{"formula": "rocksalt VC(001) surface", "case": "thickness t = 14.4 Å", "xc": "revPBE", "average DOS within approximately ±0.2 eV of the Fermi level [states/eV per atom]": 0.575}
{"formula": "SnSiO4", "sg": "P21212", "case": "(010) surface, 7.4 Å film", "xc": "PBE0@PBE", "theoretical band gap E_g [eV]": 4.21}